First-principles data

| compound | system | functional | remark | result |
|---|---|---|---|---|
| amorphous HfO2 with 6.7 OH per nm² | tris(cyclopentadienyl)lanthanum adsorbed on a full inhibitor layer of (dimethylamino)trimethylsilane (bound by SiMe3(NMe2) + H* → SiC3H9* + C2H7N; 2.5 per nm²), less one molecule per cell,, 1.19 nm² cell | r2SCAN+rVV10 | one patch of a glass that a learned potential made | d_min(La_molecule–H_inhibitor) 2.64 Å; height of the precursor's La relative to the undisturbed layer's topmost non-H atom -0.3 Å; Bader net charge of the adsorbate 0.00 e |
| clean (100) surface of TiN | reaction Hf(OtBu)4 → C16H35HfO4* + H* (by C-H scission, with the H going to the surface's N; Hf(OtBu)4 = tetrakis(tert-butoxo)hafnium), lateral cell area: 1.78 nm² | r2SCAN+rVV10 | - | Bader charge of the reacting Ti atom at the transition state 1.88 e; Bader charge of the reacting N atom at the transition state -1.72 e; Bader charge of the reacting C atom at the transition state -0.37 e; Bader charge of the reacting H atom at the transition state 0.37 e |
| clean (110) facet of W | reaction Hf(NMe2)4 → Hf(NMe2)3* + NMe2* (Hf(NMe2)4 = tetrakis(dimethylamido)hafnium) at a full inhibitor layer of phenylphosphonic acid (bound by PhPO3H2 → PC6H6O3* + ½ H2; 2.0 per nm²), 1.48 nm² slab cell, gas phase at 10 Pa | transition-state theory on r2SCAN+rVV10 | not checked against measurements; from a constrained structure, not a true saddle; with estimated vibrations | log10 of the attempt frequency for reaction from the adsorbed state in s⁻¹ at 250 °C 8.2; log10 of the rate constant from the adsorbed state in s⁻¹ at 250 °C -12.0 |
| amorphous SiO2 with 4.1×10¹⁴ OH/cm² | reaction O-[C3H9Si]* + ZrCp(NMe2)3 → O-Zr(C5H5)(NMe2)2* + [C3H9Si]NMe2 (ZrCp(NMe2)3 = (cyclopentadienyl)tris(dimethylamido)zirconium) at a full inhibitor layer of (dimethylamino)trimethylsilane (bound by SiMe3(NMe2) + H* → SiC3H9* + C2H7N; 2.8 per nm²), less one molecule per cell,, 1.45 nm² slab cell, gas phase at 10 Pa | transition-state theory on rev-vdW-DF2//r2SCAN+rVV10 | not checked against measurements; a higher saddle may lie on the way; a spectator ligand has slipped on or left its metal; from a constrained structure, not a true saddle; one patch of a glass that a learned potential made; the slab has a lower form; with estimated vibrations | log10 of the net rate per site in s⁻¹ at 150 °C, for this reaction in the absence of competing ones -30.5; log10 of the net rate per site in s⁻¹ at 250 °C, for this reaction in the absence of competing ones -25.3; log10 of the net rate per site in s⁻¹ at 350 °C, for this reaction in the absence of competing ones -21.8 |
| clean (0001) facet of Ru | reaction Ru(tmm)(CO)3 → C7H5O3Ru* + H* (by C-H scission; Ru(tmm)(CO)3 = tricarbonyl(trimethylenemethane)ruthenium) at a full inhibitor layer of pinacolborane (bound by HBpin → BC6H12O2* + ½ H2; 2.5 per nm²), lateral cell area: 1.57 nm² | r2SCAN+rVV10 | not checked against measurements; the inhibitors move aside, over an unknown barrier; the top may be a constrained point on the way into the layer | saddle-point energy relative to the isolated reactants 1.11 eV; change in transition-state energy due to the inhibitor (inhibited − uninhibited, most favorable site on each) 4.74 eV |
| clean (111) facet of Cu | dicarbonyl(cyclopentadienyl)(ethyl)ruthenium adsorbed on a full inhibitor layer of butanethiol (bound by BuSH → C4H9S* + ½ H2; 6.1 per nm²), less one molecule per cell,, lateral cell area: 1.48 nm² | r2SCAN+rVV10 | - | d_min(Ru_molecule–H_inhibitor) 3.27 Å; height of the precursor's Ru relative to the undisturbed layer's topmost non-H atom 2.4 Å; Bader net charge of the adsorbate -0.01 e |